An ordered monolayer of the carboxylic acid C19H38O2 (R-COOH → RCOO* + H*, R = octadecyl, H* on a surface anion) on bare m-HfO2(-111) surface was studied in BEEF-vdW on rev-vdW-DF2 geometries (remark: this kind of calculation missed its lab check), where its molecular surface concentration (2.29 or 4.58, whichever has the lower energy per molecule) equals 2.29 molecules/nm².